Computed values

We ran rev-vdW-DF2//PBE0-D3(BJ) on the gas-phase reaction Al(iPr-amd)(C2H5)2 → Al(iPr-amd) + CH3CH2CH2CH3 (iPr-amd: N,N'-diisopropylacetamidinate) (remark: not checked against measurements) and found that its reaction enthalpy at 298 K is 142.0 kJ/mol.
When IrCl3 + CH3OH → Ir(CH3O)Cl2 + HCl (gas-phase protonolysis) is calculated with CCSD(T)//ωB97X-D3(BJ) (remark: the same calculation in ωB97M-V missed its lab check on transition metals' reaction enthalpies; a ground state's spin is unsure; strong spin-orbit coupling is left out), the reaction enthalpy at 298 K is 8.2 kJ/mol.
We ran r2SCAN+rVV10//PBE0-D3(BJ) on the gas-phase reaction CH2NCCH → CH2N + CHC (remark: not checked against measurements) and found that its reaction enthalpy at 298 K is 439.3 kJ/mol.
We ran r2SCAN-D4//ωB97X-D3(BJ) on the gas-phase abstraction TaH3Cp2 + H → TaH2Cp2 + H2 (remark: the same calculation in ωB97M-V missed its lab check on transition metals' reaction enthalpies; strong spin-orbit coupling is left out) and found that its reaction enthalpy at 298 K is -168.6 kJ/mol.
We ran PBE0-D3(BJ)//ωB97X-D3(BJ) on the gas-phase addition MoO2F2 + SiH4 → MoH(O)(SiH3O)F2 (remark: not checked against measurements) and found that its reaction enthalpy at 298 K is -39.0 kJ/mol.
We ran rev-vdW-DF2//PBE0-D3(BJ) on the gas-phase reaction MoOF4 → MoF4 + O (remark: not checked against measurements) and found that its reaction enthalpy at 298 K is 676.2 kJ/mol.
When the ligand redistribution MoO2I2(g) + SiH2Cl2(g) → MoH(O)2I(g) + SiHCl2I(g) is calculated with CCSD(T)//ωB97X-D3(BJ) (remark: not checked against measurements), the reaction enthalpy at 298 K is 65.5 kJ/mol.
When the ligand redistribution MoBr4(g) + Al(CH3)2Cl(g) → MoBr3Cl(g) + Al(CH3)2Br(g) is calculated with ωB97M-V//ωB97X-D3(BJ) (remark: not checked against measurements), the reaction enthalpy at 298 K is 7.1 kJ/mol, the Gibbs energy of reaction at 100 °C and 1 bar is 1.7 kJ/mol, the Gibbs energy of reaction at 200 °C and 1 bar is 0.1 kJ/mol, the Gibbs energy of reaction at 300 °C and 1 bar is -1.5 kJ/mol and the Gibbs energy of reaction at 400 °C and 1 bar is -3.2 kJ/mol.
We ran ωB97M(2)//PBE0-D3(BJ) on the gas-phase reaction TeHMe → Te + CH4 (remark: not checked against measurements; spin-orbit coupling is treated only roughly) and found that its reaction enthalpy at 298 K is 61.5 kJ/mol.
We ran ωB97M-V//PBE0-D3(BJ) on the gas-phase reaction ZnMe(iBu) → ZnHMe + Me2C=CH2 (remark: not checked against measurements) and found that its reaction enthalpy at 298 K is 85.2 kJ/mol, its Gibbs energy of reaction at 298 K and 1 bar is 43 kJ/mol, its Gibbs energy of reaction at 500 K and 1 bar is 11 kJ/mol and its Gibbs energy of reaction at 700 K and 1 bar is -20 kJ/mol.
When the gas-phase reaction Ru(hfac)3 + H2O → Ru(OH)(hfac)2 + Hhfac (hfac: hexafluoroacetylacetonato) is calculated with ωB97M-V//PBE0-D3(BJ) (remark: not checked against measurements), the reaction enthalpy at 298 K is 153.5 kJ/mol, the Gibbs energy of reaction at 298 K and 1 bar is 135 kJ/mol, the Gibbs energy of reaction at 500 K and 1 bar is 120 kJ/mol and the Gibbs energy of reaction at 700 K and 1 bar is 106 kJ/mol.
When the gas-phase abstraction pathway from RuOF4 + CH3 to RuOF3 + CH3F is calculated with PBE0-D3(BJ)//ωB97X-D3(BJ) (remark: the same calculation in ωB97M-V missed its lab check on transition metals' reaction enthalpies), the reaction enthalpy at 298 K is -177.6 kJ/mol.
We ran ωB97M(2)//PBE0-D3(BJ) on the gas-phase reaction Rh(EtCp)(chd) → Rh(EtCp) + chd (chd: 1,3-cyclohexadiene) (remark: not checked against measurements) and found that its reaction enthalpy at 298 K is 376.8 kJ/mol.
We ran ωB97M-V//PBE0-D3(BJ) on the gas-phase reaction Si(NHtBu)(NMe2)3 → Si(NH2)(NMe2)3 + Me2C=CH2 (remark: not checked against measurements) and found that its reaction enthalpy at 298 K is 64.1 kJ/mol, its Gibbs energy of reaction at 298 K and 1 bar is 4 kJ/mol, its Gibbs energy of reaction at 500 K and 1 bar is -38 kJ/mol and its Gibbs energy of reaction at 700 K and 1 bar is -79 kJ/mol.
We ran r2SCAN-D4//PBE0-D3(BJ) on the gas-phase reaction tmeda → CH3N(CH3)CHCH2 + HN(CH3)2 (tmeda: tetramethylethylenediamine) (remark: not checked against measurements) and found that its reaction enthalpy at 298 K is 46.2 kJ/mol.
When the addition reaction MoO2F2 + BCl3 → MoO(BCl2O)ClF2 in the gas phase is calculated with CCSD(T)//ωB97X-D3(BJ) (remark: not checked against measurements), the reaction enthalpy at 298 K is -65.3 kJ/mol.
When the gas-phase reaction ZrCp2Me2 + NH3 → ZrCp2Me(NH2) + CH4 is calculated with CCSD(T)//PBE0-D3(BJ) (remark: not checked against measurements), the reaction enthalpy at 298 K is -108.8 kJ/mol.
When the gas-phase reaction SiMe(NMe2)3 + HF → SiF(NMe2)3 + CH4 is calculated with PBE0-D3(BJ), the reaction enthalpy at 298 K is -157.2 kJ/mol and the reaction entropy at 298 K and 1 bar is 2 J/(mol K).
When the gas-phase reaction SiH2(NMe2)2 + NH3 → SiH2(NH2)(NMe2) + HNMe2 is calculated with r2SCAN-D4//PBE0-D3(BJ) (remark: not checked against measurements), the reaction enthalpy at 298 K is 4.9 kJ/mol.
We ran r2SCAN-D4//ωB97X-D3(BJ) on the ligand redistribution ScCl3(g) + Al(C2H5)3(g) → Sc(C2H5)Cl2(g) + Al(C2H5)2Cl(g) (remark: not checked against measurements) and found that its reaction enthalpy at 298 K is 19.1 kJ/mol.
When the gas-phase reaction Zr(NEt2)4 + H2O → Zr(NEt2)3(OH) + HNEt2 is calculated with PBE0-D3(BJ) (remark: not checked against measurements), the reaction enthalpy at 298 K is -59.6 kJ/mol and the reaction entropy at 298 K and 1 bar is 45 J/(mol K).
When the oxidative addition reaction Co(CH2CHCH2)(CO)2 + SiH4 → CoH(CH2CHCH2)(SiH3)(CO)2 in the gas phase is calculated with ωB97M-V//ωB97X-D3(BJ) (remark: this method missed its lab check on transition metals' reaction enthalpies; the bond is only partly broken in the product), the reaction enthalpy at 298 K is -29.8 kJ/mol, the Gibbs energy of reaction at 100 °C and 1 bar is 25.3 kJ/mol, the Gibbs energy of reaction at 200 °C and 1 bar is 40.2 kJ/mol, the Gibbs energy of reaction at 300 °C and 1 bar is 55.0 kJ/mol and the Gibbs energy of reaction at 400 °C and 1 bar is 69.6 kJ/mol.
We ran ωB97M(2)//PBE0-D3(BJ) on the gas-phase reaction TeEt2 + HF → TeEtF + C2H6 (remark: not checked against measurements) and found that its reaction enthalpy at 298 K is 6.0 kJ/mol.
When the gas-phase reaction Rh(allyl)(C2H4)2 + H2 → RhH(C2H4)2 + propene is calculated with CCSD(T)//PBE0-D3(BJ) (remark: not checked against measurements), the reaction enthalpy at 298 K is 77.4 kJ/mol.
We ran ωB97M(2)//PBE0-D3(BJ) on the gas-phase reaction Hf(OMe)3(OiPr) → Hf(OH)(OMe)3 + propene (remark: not checked against measurements) and found that its reaction enthalpy at 298 K is 71.3 kJ/mol.
When the gas-phase abstraction Si(CH3)3(N(CH3)2) + H → Si(CH3)3(N(CH2)(CH3)) + H2 is calculated with PW6B95-D3(BJ)//ωB97X-D3(BJ), the reaction enthalpy at 298 K is -59.4 kJ/mol.
When the gas-phase reaction Pt(CH2CHCH2)2 → Pt + CH2CHCH2CH2CHCH2 is calculated with ωB97M-V//PBE0-D3(BJ) (remark: not checked against measurements; unsure, as CCSD(T) disagrees; spin-orbit coupling is treated only roughly; a ground state's spin is unsure), the reaction enthalpy at 298 K is 340.7 kJ/mol.
We ran ωB97M-V//PBE0-D3(BJ) on the gas-phase reaction InH2(NiPr2) → InH2(NHiPr) + propene (remark: not checked against measurements) and found that its reaction enthalpy at 298 K is 64.3 kJ/mol, its Gibbs energy of reaction at 298 K and 1 bar is 7 kJ/mol, its Gibbs energy of reaction at 500 K and 1 bar is -32 kJ/mol and its Gibbs energy of reaction at 700 K and 1 bar is -72 kJ/mol.
We ran ωB97M-V//ωB97X-D3(BJ) on the gas-phase ligand exchange RhCp(CO)2 + AlCl3 → RhCl(CO)2 + AlCpCl2 (remark: not checked against measurements) and found that its reaction enthalpy at 298 K is 149.2 kJ/mol, its Gibbs energy of reaction at 100 °C and 1 bar is 139.6 kJ/mol, its Gibbs energy of reaction at 200 °C and 1 bar is 137.1 kJ/mol, its Gibbs energy of reaction at 300 °C and 1 bar is 134.6 kJ/mol and its Gibbs energy of reaction at 400 °C and 1 bar is 132.1 kJ/mol.
We ran PBE0-D3(BJ) on the gas-phase reaction ZrCl4 + HF → ZrFCl3 + HCl (remark: not checked against measurements) and found that its reaction enthalpy at 298 K is -18.1 kJ/mol and its reaction entropy at 298 K and 1 bar is 15 J/(mol K).
When the gas-phase silylation HfCl4 + Si2H6 → Hf(SiH3)Cl3 + SiH3Cl is calculated with ωB97M-V//ωB97X-D3(BJ) (remark: not checked against measurements), the reaction enthalpy at 298 K is 108.9 kJ/mol, the Gibbs energy of reaction at 100 °C and 1 bar is 102.4 kJ/mol, the Gibbs energy of reaction at 200 °C and 1 bar is 101.3 kJ/mol, the Gibbs energy of reaction at 300 °C and 1 bar is 100.3 kJ/mol and the Gibbs energy of reaction at 400 °C and 1 bar is 99.4 kJ/mol.
When the gas-phase reaction Al(C2H5)Br2 → Al(C2H5)Br + Br is calculated with r2SCAN-D4//PBE0-D3(BJ) (remark: not checked against measurements), the reaction enthalpy at 298 K is 417.1 kJ/mol.